{"compound": "SnAgSr", "space_group": "Imm2, #44", "method": "OFR2", "remark": "doubtful: it includes the strain energy of another functional's geometry", "formation energy [eV per atom]": -0.6}
{"compound": "ordered Sc0.5Al0.5N", "space_group": "P4/nmm, #129", "system": "under 1.5 GPa", "method": "DFT-PBEsol", "volume [Å³ per atom]": 10}
{"compound": "CsKHgO2", "space_group": "I4mm", "method": "DFT-PBEsol", "lowest optical phonon at the zone centre (negative if imaginary) [cm⁻¹]": 39.66, "mean electronic relative permittivity": 3.269, "long-wavelength refractive index (mean over directions)": 1.808, "birefringence (extraordinary less ordinary index)": 0.247}
{"compound": "Al3IrTi2", "space_group": "R-3m, #166", "method": "DFT-HSE06", "volume [Å³ per atom]": 15}
{"compound": "Sn4Sr3BaO12", "space_group": "P4/mmm, #123", "method": "DFT-r2SCAN", "static dielectric constant": 33}
{"compound": "Zn2RhSc", "space_group": "I4/mmm, #139", "method": "DFT-r2SCAN", "volume [Å³ per atom]": 15}
{"compound": "ordered Sr0.5Ca0.5O2", "space_group": "C2, #5", "method": "DFT-r2SCAN", "lowest optical phonon at the zone centre (negative if imaginary) [cm⁻¹]": 132.0, "mean electronic relative permittivity": 3.137, "long-wavelength refractive index (mean over directions)": 1.771}
{"compound": "Ag3BiSe4", "space_group": "C2/m", "method": "DFT-HSE06", "remark": "without LO-TO splitting", "highest zone-center phonon frequency [cm⁻¹]": 204}
{"compound": "Ba3SrSn2Te6", "space_group": "Cm", "method": "DFT-PBEsol", "volume [Å³ per atom]": 37}
{"compound": "ScSb2Se4Br", "space_group": "C2/m, #12", "method": "SevenNet-l3i5 (machine-learned potential)", "elastic Debye temperature [K]": 158.2}
{"compound": "ordered ZnTe0.5Se0.5", "space_group": "Cm, #8", "system": "ε_biax = +1.6% in the (001) plane", "method": "DFT-r2SCAN", "lowest optical phonon at the zone centre (negative if imaginary) [cm⁻¹]": 38.78}
{"compound": "InTiGa2", "space_group": "P4/mmm", "method": "DFT (LDA)", "density of states within about 0.2 eV of the Fermi level [states/eV per atom]": 0.616, "mean Fermi velocity [10⁵ m/s]": 5.155, "elastic constant C11 [GPa]": 108.9, "elastic constant C12 [GPa]": 122.8, "elastic constant C13 [GPa]": 75.77, "elastic constant C33 [GPa]": 167.3}
{"compound": "AgCsO2", "space_group": "C2/c, #15", "method": "r²SCAN+D4", "formation energy [eV per atom]": -0.8}
{"compound": "Ca2SSe", "space_group": "R-3m", "method": "DFT-HSE06", "calculated band gap [eV]": 3.1}
{"compound": "Zr3Mg", "space_group": "Pmmn, #59", "method": "DFT-HSE06", "remark": "doubtful: it includes the strain energy of another functional's geometry", "formation energy [eV per atom]": 0.1}
{"compound": "cobalt monoboride", "space_group": "Pnma, #62", "system": "ε_biax = -1.5% in the (010) plane", "method": "PBEsol+DMFT", "calculated band gap [eV]": 0.0, "experiment": "unstrained CoB (Pnma): band gap 0 eV (a metal, no gap)"}
{"compound": "BiLiNa2", "space_group": "P63/mmc, #194", "method": "DFT-r2SCAN", "hole mass (harmonic mean over directions) [m_e]": 0.220}
{"compound": "ordered AlP0.5Sb0.5", "space_group": "R3m, #160", "system": "under 4 GPa", "method": "DFT-HSE06", "calculated band gap [eV]": 0.9}
{"compound": "Hf2H4Se3S", "space_group": "Cm, #8", "method": "HSE06+D3(BJ)", "remark": "doubtful: the cell and its end members may not have kept one structure", "energy of mixing from HfH2Se2 and HfH2S2 in the C2/m structure [meV/atom]": 0.400}
{"compound": "RuNb2", "space_group": "P-3m1, #164", "system": "under 6 GPa", "method": "DFT-HSE06", "volume [Å³ per atom]": 16}
{"compound": "CdSiO3", "space_group": "Ibam", "method": "DFT-PBEsol", "static dielectric constant": 8}
{"compound": "Al2Hf4CB", "space_group": "P-3m1, #164", "method": "DFT-PBEsol", "remark": "without LO-TO splitting", "highest zone-center phonon frequency [cm⁻¹]": 590}
{"compound": "Sr6Sb2AsBr3", "space_group": "C2/m, #12", "method": "DFT-PBEsol", "bulk modulus [GPa]": 26}
{"compound": "MoZr2TiN4", "space_group": "P3m1, #156", "system": "same cell size and shape as TiNb2MoN4", "method": "DFT-HSE06", "calculated band gap [eV]": 0.0}